Ru₉Rh in P6̄m2 by PBEsol => volume 13.3 Å³/atom
CsZnP in P6̄m2 by optB88-vdW => bulk modulus 41 GPa